First-principles data

A fluorine–nitrogen defect pair (FO–NO) in α-quartz SiO2 was studied in HSE, where its binding energy (positive if they attract) (Fermi level at the conduction band's bottom) equals -0.65 eV.

the platinum nickel germanide Pt2NiGe (space group P4/mmm, tetragonal) was studied in r2SCAN + SOC, where its orbital moments (spins along c, Ni) equals -0.007 μB and its orbital moments (spins along a, Ni) equals 0.018 μB.

Within r2SCAN+rVV10, CH6Cl3HgN (space group P32) is found to have a quadrupole coupling size (Hg) of 369 MHz and a highest NQR line (Hg) of 185 MHz.

Within r2SCAN+rVV10, Ba2Rh intermetallic (space group P6_3mc, hexagonal) is found to have a net moment of 0.00 μB/atom.

Within r2SCAN+rVV10 shifted to the HSE06 gap, the cesium cerium yttrium sulfide Cs4Ce3YS8 (space group R-3m, rhombohedral) is found to have an onset of direct absorption at 1 per μm of 2.98 eV, a calculated onset above band gap of 0.17 eV, an onset of direct absorption at 10 per μm of 5.26 eV, a direct absorption at 589 nm of 0.00 per μm and an efficiency of an ideal solar cell 0.5 μm thick by direct absorption of 4.4 %.

Within r²SCAN, BaPt2GaGe (space group P4/nmm) is found to have a field gradient Vzz (Ge) of -0.07 ×10²¹ V/m².

Within r2SCAN+rVV10, SrCl2·6H2O (space group P321, trigonal) is found to have a rms displacement along one axis at 298 K (Sr) of 0.120 Å, a rms displacement along one axis at 298 K (O) of 0.155 Å, a rms displacement along one axis at 298 K (H) of 0.208 Å and a rms displacement along one axis at 298 K (Cl) of 0.154 Å.

The 197Au Mössbauer spectrum of HfRhPdAu (space group Pmmm) was studied in r²SCAN, where its quadrupole splitting (Au) equals 1.16 mm/s, its field gradient Vzz (Au) equals 9.62 ×10²¹ V/m² and its field gradient's asymmetry (Au) equals 0.95.

Within r2SCAN+rVV10 with HSE06 band edges, a magnesium-on-barium antisite defect (MgBa) in barium magnesium bismuth fluoride BaMgBiF (space group P4/nmm, tetragonal) (in the growth limit that most favours this defect) is found to have a formation energy with Fermi level at valence band top (charge 0) of 1.33 eV.

Within r2SCAN with HSE06 band edges, substitutional vanadium on the zirconium site in barium zirconium oxide BaZrO3 (space group R-3c, rhombohedral) is found to have an emission width at 300 K (hole capture at charge 0) of 0.65 eV.

Within HSE06 + SOC, Cu2ZrTe2Se (space group C2/m, monoclinic) is found to have a undoped Seebeck coefficient (third, 300 K) of -138 μV/K.

the lanthanum nickel iridium germanide LaNiIrGe2 (space group I-4m2, tetragonal) was studied in r2SCAN + SOC, where its orbital moments (spins along c, La) equals 0.013 μB, its orbital moments (spins along c, Ni) equals 0.025 μB, its orbital moments (spins along c, Ir) equals 0.046 μB, its orbital moments (spins along c, Ge) equals 0.003 μB, its orbital moments (spins along a, La) equals 0.001 μB and its orbital moments (spins along a, Ni) equals 0.007 μB.

Rh3Ir3Pt intermetallic (space group R-3, rhombohedral) was studied in r²SCAN, where its field gradient Vzz (Pt) equals 0.12 ×10²¹ V/m² and its field gradient's asymmetry (Pt) equals 0.00.

Within r2SCAN+rVV10 with HSE06 band edges, interstitial selenium (Se_{i}) in Sr4SeS3 (space group C2/m, monoclinic) is found to have a transition level above valence band (+2/+1) of 0.01 eV, a transition level above valence band (+1/0) of 0.39 eV, a transition level above valence band (0/-2) of 3.14 eV and a transition level below conduction band (0/-2) of 0.13 eV.

Within r2SCAN+rVV10, V (110) on top of SiO2 (110) [I-42d] is found to have an interface dipole of 0.20 eV.

The 193Ir Mössbauer spectrum of SrIrGa3Al (space group Pmma) was studied in r²SCAN, where its quadrupole splitting (Ir) equals 0.65 mm/s, its field gradient Vzz (Ir) equals 4.18 ×10²¹ V/m² and its field gradient's asymmetry (Ir) equals 0.27.